{"formula": "MgGeSn2O6", "sg": "R3", "xc": "DFT-PBE", "hole mass (harmonic mean over directions) [m_e]": 2.017, "shear modulus (Hill average) [GPa]": 46.79, "Young's modulus (Hill average) [GPa]": 124.4, "elastic constant C11 [GPa]": 227.4, "elastic constant C12 [GPa]": 130.0, "elastic constant C13 [GPa]": 75.23}
{"formula": "(0 0 1)-oriented MoCrSi2 surface", "sg": "P21, No. 4", "case": "9.4 Å film", "xc": "r²SCAN+rVV10", "work function [eV]": 4.05}